{"compound": "amorphous-phase InGaZnO4", "system": "O atom (bonded to 2 In and 2 Ga; 3.56 Å from the defect) at an O vacancy (charge +2; the missing O was bonded to 1 In, 1 Ga and 1 Zn; nearest metals In at 2.1 Å, Zn at 2.2 Å, Ga at 2.4 Å, Zn at 2.9 Å and Zn at 3.0 Å)", "method": "r2SCAN", "remark": "such values missed their lab check; a learned potential made the glass", "nuclear quadrupole coupling constant C_Q of ¹⁷O [MHz]": -3.48, "asymmetry parameter of the nuclear quadrupole interaction": 0.56}